The (100) surface plane of PPdSr (I4₁md) (8.4 Å thin film) was studied in DFT-HSE06, where its electron work function equals 3.27 eV.
Within PET-OMat-S (machine-learned potential), BaIn₃Sr₂ (P4/mmm) (remark: doubtful: it relaxed to a cell whose proportions differ from the given one's by over 8%) is found to have a V/N of 35.6 Å^3/atom.
Within DFT-PBEsol, the (110) surface of RuPt (P4/mmm) (5.7 Å film) is found to have a DOS within ~0.2 eV of E_F of 1.367 states/eV per atom.
A substitutional Fe impurity at the Cu site in CuIr₂Nb (I4/mmm) (Fe doping level: 20%) was studied in DFT (LDA), where its DOS within ~0.4 eV of E_F equals 0.719 states/eV per atom, its spin polarization P close to the Fermi level equals -6.97 %, its total magnetization of the cell equals 2.28 μ_B and its largest local magnetic moment (spin contribution) equals 2.018 μ_B.
Within OFR2, Sn substituting for Ta (site 3 of 3) in HfTa5C6 (C2/m) (1 in 15) (remark: doubtful) is found to have a DOS within ~0.4 eV of E_F of 0.270 states/eV per atom.
GaIn₃Rh₃ (R-3m) was studied in WC (remark: doubtful: it includes the strain energy of another functional's geometry), where its enthalpy of formation equals -0.36 eV per atom.
MoAlN2 (P3m1) was studied in SevenNet-l3i5 (machine-learned potential), where its lowest optical-branch frequency at the BZ center (negative for an imaginary mode) equals 117.0 cm⁻¹.
A substitutional Ga impurity at the In site (site 2 of 2) in In₃Sc₁₂Zr (P4/mmm) (site fraction 1/6) was studied in r2SCAN+D3(BJ)-ATM, where its DOS within ~0.4 eV of E_F equals 1.323 states/eV per atom.
Within DFT-r2SCAN, Au₆CuPd (P4/mmm) is found to have a DOS within ~0.4 eV of E_F of 0.297 states/eV per atom.
CrIr₇ (Fm-3m) was studied in DFT-HSE06, where its DOS within ~0.4 eV of E_F equals 0.602 states/eV per atom, its spin polarization P close to the Fermi level equals 15.07 % and its largest local magnetic moment (spin contribution) equals 3.053 μ_B.
Experimentally, undoped Bi2O3 (α) has a band gap of 2.85 eV (indirect). Within DFT-HSE06, a substitutional Pd impurity at the Bi site (5-fold site) in HP-Bi₂O₃ (Pd doping level: 12.5%) is found to have a theoretical largest gap near E_F of 1.916 eV, a theoretical highest occupied to lowest unoccupied eigenvalue gap of 1.916 eV, a total magnetization of the cell of 1 μ_B and a largest local magnetic moment (spin contribution) of 0.543 μ_B.
Within DFT-r2SCAN, the (10-10) surface of ScZr3Ru4 (R-3m) (3.9 Å film) is found to have a surface energy per unit area of 2.47 J/m².